Computed values

Hf2ZrN4 [Cmcm] by the study of doping limits (r2SCAN, against HSE06's band edges) -> n-type doping limit below the conduction-band bottom -1.48 eV, p-type doping limit above the valence-band top 0.37 eV, higher doping limit 0.37 eV
KHgO3C3N3 [Pnma] by r2SCAN+rVV10 -> density 3.54 g/cm³, energy above competing phases 198 meV/atom, cohesive energy 4.99 eV/atom
V2TaC(130) slab [Cmcm] by r²SCAN -> work function 4.46 eV
Co7Si16Sb(110) slab [Fm-3m], non-spin-polarized by r²SCAN -> surface energy 1.38 J/m2
TaScN2 [P63/mmc] by r²SCAN -> density 9.84 g/cm³, energy above competing phases -77 meV/atom, cohesive energy 7.23 eV/atom, states at Fermi level 0.01 per eV per atom
Zr24Y8BN32 [R3m], non-spin-polarized by r²SCAN -> volume 12.6 Å³/atom
InWTi2(110) slab [Fm-3m] by r²SCAN -> surface energy 2.05 J/m2
TiNi2Cu [Pmmn] by r²SCAN -> density 8.05 g/cm³, energy above competing phases 23 meV/atom, cohesive energy 4.80 eV/atom, states at Fermi level 0.51 per eV per atom
Bi3Ba [C2/m] by r²SCAN -> bulk modulus 27 GPa
Nd2SiI2 [R-3m] by the study of doping limits (r2SCAN+rVV10, against HSE06's band edges) -> n-type doping limit below the conduction-band bottom -1.54 eV, p-type doping limit above the valence-band top 0.34 eV
La4Ba3O9 [R3], point defect Li(i) by the study of a defect (r2SCAN, against HSE06's band edges) -> defect's formation energy in mid-gap, under the growth that favours it -0.94 eV, interstitial's formation energy in mid-gap, from its element -1.18 eV
Al2Ta3N(221) slab [P4132] by r²SCAN -> surface energy 2.32 J/m2
Sc3TeSe [P21/m] by r²SCAN -> net magnetic moment 0.00 μB/atom
PtRb2C2 [P-3m1] by an optimally tuned hybrid with spin-orbit coupling -> calculated band gap 1.81 eV
Zn2AlO2N [Cmc21], Cu on Al's site by the study of a defect (r2SCAN, against HSE06's band edges) -> defect's formation energy in mid-gap, under the growth that favours it 3.64 eV
NpNa4Se5 [I4/m] by r²SCAN -> density 4.75 g/cm³, energy above competing phases 104 meV/atom, cohesive energy 3.39 eV/atom
CdYCsSe3 [Cmcm] by DD-RSH-CAM with spin-orbit coupling -> calculated excess of the least direct gap over the band gap by DD-RSH-CAM 0.06 eV
Ag2HgSnTe3S [Cm], (110) surface by r²SCAN -> surface energy 0.24 J/m2
Zr8ScBi15O40 [P1] by evGW0 -> calculated band gap 3.45 eV
chalcopyrite-type CuPN2 by HSE06 -> calculated band gap 3.33 eV
Ti5TaC5 [Cm], (131) surface by r²SCAN -> surface energy 2.05 J/m2
MoSc3O6 [R-3] by r²SCAN -> volume 12.0 Å³/atom
ordered Cd0.25Zn0.75Te [P-43m], point defect Cl(i) by r2SCAN+rVV10 -> volume that one added Cl atom takes up 27.2 Å³, change of the cell's net moment with one Cl atom added 1 μB
Ti4CN [R-3m] by r²SCAN -> calculated band gap 0.00 eV